{"compound": "decomposition of adsorbed MoO(OH)I2 to adsorbed MoOI2 and adsorbed OH on the Mo(111) surface", "method": "harmonic transition-state theory on optB88-vdW//rev-vdW-DF2", "remark": "the same calculation in rev-vdW-DF2 missed its lab check on barriers; a bond is so stretched that an adsorbate may be little more than its pieces; the barrier may be far too high, as the path may not begin at the reactant's lowest pose; only an estimate, as no saddle converged", "log10 kb (s⁻¹ per site, unit coverages) at 300 °C": 5.0}
{"compound": "decomposition of adsorbed SiBrN(CH3)2 to adsorbed SiN(CH3)2 and adsorbed Br on the silicon-terminated (10-11) face of hexagonal MoSi2", "method": "harmonic transition-state theory on rev-vdW-DF2", "remark": "this method missed its lab check on barriers; the surface itself rearranges", "log10 kb (s⁻¹ per site, unit coverages) at 300 °C": 4.7}
{"compound": "decomposition of adsorbed SiH3SiH2 to adsorbed SiH3 and adsorbed SiH2 on the Ru(10-15) surface", "method": "harmonic transition-state theory on optB88-vdW//rev-vdW-DF2", "remark": "the same calculation in rev-vdW-DF2 missed its lab check on barriers; a lower path, on which other bonds change too, may exist", "log10 kb (s⁻¹ per site, unit coverages) at 300 °C": 4.9}
{"compound": "the reaction SiH2OC(CH3)(CHC(CH3)(O))* → acac* + SiH2* on Ir(211)", "system": "acac: acetylacetonate", "method": "harmonic transition-state theory on optB88-vdW//rev-vdW-DF2", "remark": "the same calculation in rev-vdW-DF2 missed its lab check on barriers; the saddle has no imaginary mode on a rigid slab; the barrier may be too low, as DFT didn't follow the whole path", "log10 kb (s⁻¹ per site, unit coverages) at 300 °C": 5.4}
{"compound": "dissociation of adsorbed Co(CH2CHCH2) into adsorbed Co(CH2CHCH) and H on the Al/Co-terminated CoAl(110) surface", "method": "harmonic transition-state theory on RPBE//rev-vdW-DF2", "log10 kb (s⁻¹ per site, unit coverages) at 300 °C": 9.8}
{"compound": "loss of one Cl atom from adsorbed AlHCl2 to the Co(0001) surface, leaving AlHCl* and Cl*", "method": "harmonic transition-state theory on optB88-vdW//rev-vdW-DF2", "remark": "the same calculation in rev-vdW-DF2 missed its lab check on barriers; the path may not begin at the reactant's pose", "log10 kb (s⁻¹ per site, unit coverages) at 300 °C": 11.9, "reactive sticking coefficient at 300 °C (log10)": 0.0}
{"compound": "SiH3OCH3(a) → SiH2OCH3(a) + H(a) on the Si-terminated (10-12) face of TaSi2", "method": "harmonic transition-state theory on RPBE//rev-vdW-DF2", "remark": "the surface itself rearranges", "log10 kb (s⁻¹ per site, unit coverages) at 300 °C": 8.9}
{"compound": "the reaction HCl* → Cl* + H* on Ni/Si-terminated NiSi(111) precovered with 3.5 Cl per nm²", "system": "1.16 nm² cell", "method": "harmonic transition-state theory on rev-vdW-DF2", "remark": "this method missed its lab check on clean surfaces' barriers; the layer rearranges into a higher form than its reference, and a lower one may exist", "log10 kb (s⁻¹ per site, unit coverages) at 300 °C": 3.4}
{"compound": "CF3CCHC(CF3)O(ads) → CF3CCHC(CF2)O(ads) + F(ads) on Al-terminated θ-phase CuAl2(001)", "method": "harmonic transition-state theory on RPBE//rev-vdW-DF2", "log10 kb (s⁻¹ per site, unit coverages) at 300 °C": -6.7}
{"compound": "the reaction Mo(NH2)I3* → Mo(NH)I3* + H* on Mo/N-terminated β-Mo2N(001)", "method": "harmonic transition-state theory on RPBE//rev-vdW-DF2", "remark": "the program warned about an electronic state", "log10 kb (s⁻¹ per site, unit coverages) at 300 °C": 1.8}
{"compound": "CN* dissociation to C* and N* on the Rh(111) surface in the presence of preadsorbed nitrogen (6.0 atoms/nm²)", "system": "1.01 nm² cell", "method": "harmonic transition-state theory on optB88-vdW//rev-vdW-DF2", "remark": "the same calculation in rev-vdW-DF2 missed its lab check on clean surfaces' barriers; the layer rearranges into a lower form than its reference; the layer has a lower arrangement that the search missed", "log10 kb (s⁻¹ per site, unit coverages) at 300 °C": -0.3}
{"compound": "bimolecular surface step from Al(N(CH3)2)3* + TaCl5* to Al(N(CH3)2)3Cl* + TaCl4* on Al3Ta(110) terminated by Al atoms", "method": "harmonic transition-state theory on optB88-vdW//rev-vdW-DF2", "remark": "the same calculation in rev-vdW-DF2 missed its lab check on barriers; the program warned about an electronic state", "log10 kb (s⁻¹ per site, unit coverages) at 300 °C": -1.9}
{"compound": "the reaction Nb(CH3)3Cl2* → Nb(CH2)(CH3)2Cl2* + H* on Si-terminated NbSi2(10-12)", "method": "harmonic transition-state theory on rev-vdW-DF2", "remark": "this method missed its lab check on barriers; a bond is so stretched that an adsorbate may be little more than its pieces; the barrier may be too low, as DFT didn't follow the whole path", "log10 kb (s⁻¹ per site, unit coverages) at 300 °C": 0.8}
{"compound": "AlH3F* → AlH3* + F* step on the Al-terminated γ-TiAl(110) slab", "method": "harmonic transition-state theory on r2SCAN+rVV10//rev-vdW-DF2", "remark": "the same calculation in rev-vdW-DF2 missed its lab check on barriers; the barrier may be far too high, as the path may not begin at the reactant's lowest pose; the slab's lower magnetic state isn't used", "log10 kb (s⁻¹ per site, unit coverages) at 300 °C": 9.6}
{"compound": "Si3H8* → SiH3SiHSiH3* + H* on Si-terminated C54-TiSi2(111) with 10.3 Cl/nm² preadsorbed", "system": "1.36 nm² cell", "method": "harmonic transition-state theory on rev-vdW-DF2", "remark": "this method missed its lab check on clean surfaces' barriers; the surface itself rearranges; the layer rearranges into a lower form than its reference; an adsorbed state may be short-lived; the layer rearranges into a higher form than its reference, and a lower one may exist; the layer has a lower arrangement that the search missed; counts from the reactant's rearranged layer; the top may be too high, as its layer is in a higher form than the reactant's; may include a further rebuilding of the surface", "log10 kb (s⁻¹ per site, unit coverages) at 300 °C": -1.8}
{"compound": "dissociation step *SiH3SiH2 → *SiH3 + *SiH2 on the (110) facet of CoSi2 terminated by both Co and Si", "method": "harmonic transition-state theory on r2SCAN+rVV10//rev-vdW-DF2", "remark": "the same calculation in rev-vdW-DF2 missed its lab check on barriers; the barrier may be far too high, as the path may not begin at the reactant's lowest pose; an earlier saddle may be higher", "log10 kb (s⁻¹ per site, unit coverages) at 300 °C": 6.7}
{"compound": "TiF4* + AlI3* → AlFI3* + TiF3* on Al3Ti(110) (Al termination)", "method": "harmonic transition-state theory on r2SCAN+rVV10//rev-vdW-DF2", "remark": "the same calculation in rev-vdW-DF2 missed its lab check on barriers; may include the slab's own magnetism; only an estimate, as no saddle converged; further bonds break past the saddle", "log10 kb (s⁻¹ per site, unit coverages) at 300 °C": 1.4}
{"compound": "reaction Ru(acac)3* → Ru(CH3C(O)CC(CH3)O)(acac)2* + H* on Al-terminated RuAl(100)", "system": "acac: acetylacetonate", "method": "harmonic transition-state theory on optB88-vdW//rev-vdW-DF2", "remark": "the same calculation in rev-vdW-DF2 missed its lab check on barriers; close to its periodic image, so may depend on the cell's size; a much lower path may exist", "log10 kb (s⁻¹ per site, unit coverages) at 300 °C": -28.0}
{"compound": "elementary step SiCl3N(C(CH3)(NCH3))(CH3)* → SiCl3* + Me-amd* over Ni-terminated δ-Ni2Si(100) in the b < a < c setting", "system": "Me-amd: N,N'-dimethylacetamidinate", "method": "harmonic transition-state theory on r2SCAN+rVV10//rev-vdW-DF2", "remark": "the same calculation in rev-vdW-DF2 missed its lab check on barriers; DFT didn't follow the whole path; further bonds break past the saddle", "log10 kb (s⁻¹ per site, unit coverages) at 300 °C": -1.5, "reactive sticking coefficient at 300 °C (log10)": 0.0}
{"compound": "the reaction SiHBr2* → SiHBr* + Br* on Si-terminated tetragonal WSi2(112)", "method": "harmonic transition-state theory on r2SCAN+rVV10//rev-vdW-DF2", "remark": "the same calculation in rev-vdW-DF2 missed its lab check on barriers; the surface itself rearranges; no saddle, as the path falls straight to the products", "log10 kb (s⁻¹ per site, unit coverages) at 300 °C": 7.8}